{"compound": "Sr3Ga2As4", "space_group": "C2/c", "method": "r2SCAN", "harmonic average of the effective mass of holes over crystal directions [mₑ]": 0.267}
{"compound": "Hf6RuRh", "space_group": "I4/mmm, no. 139", "method": "MS-PBEl", "volume per atom [A^3/atom]": 19.2}
{"compound": "BaSrTl4Se4", "space_group": "P2/m, no. 10", "system": "at the lattice parameters of BaSrTl4S4", "method": "HSE06", "calculated minimum vertical band gap [eV]": 1.789, "harmonic average of the effective mass of holes over crystal directions [mₑ]": 0.270}
{"compound": "Zr2NiS4", "space_group": "Cm, no. 8", "system": "-1.5% axial strain in the [010] direction", "method": "GFN1-xTB (tight binding)", "remark": "doubtful: it relaxed to a cell whose proportions differ from the given one's by over 8%", "calculated minimum vertical band gap [eV]": 0.297}